First-principles data

compound & case & theory & remark & work function of the surface without the monolayer [eV] \\
\hline
bare Cu(111) & ordered monolayer of the carboxylic acid C11H5F17O2 (R-COOH → RCOO* + ½ H2, R = 1H,1H,2H,2H-perfluorodecyl), 2.6 molecules per nm², 1 per cell & optB88-vdW on rev-vdW-DF2 geometries & not checked against measurements; noisy by about 0.05 eV & 5.09 \\